Q: What does r²SCAN ΔSCF on r²SCAN+rVV10 geometries give for a surface Ti atom (bonded to 5 N, and to C of the adsorbate; 0.1 Å below the adsorbate-free surface's top heavy atom) beside intact adsorbed AlMe2Cl on bare TiN(100) (coverage 0.86 per nm²) (remark: its lab check passed, but had no case like this; its calibration, in a metal, may not carry over)?
A: The core-level Ti 2p3/2 binding energy (from the Fermi level, calibrated to one measured line) is 454.78 eV.